compound & case & method & remark & defect formation energy E^f for a mid-gap Fermi level [eV] & equilibrium charge state for a mid-gap Fermi level [e] & formation energy at the VBM for charge state +1 [eV] & formation energy at the VBM for charge state 0 [eV] & formation energy at the VBM for charge state -1 [eV] \\
\hline
B-tantalum(V) oxide & hydrogen interstitial defect, chemical potentials referenced to the elemental phases & HSE06 & a lower state may be missing; not checked against measurements & -1.00 & 1 & -3.38 & 1.07 & 5.52 \\